DFT results

Q: What does r²SCAN+rVV10 give for amorphous Hf78Mg22 oxide (remark: a learned potential made the glass)?
A: The high-frequency dielectric constant is 4.15 and the ε_static is 18.1.

Q: What does r²SCAN+rVV10 give for a-Si-Al-B-O (cation ratio Si:Al:B = 62:31:7) (remark: a learned potential made the glass)?
A: The high-frequency dielectric constant is 2.23 and the ε_static is 4.44.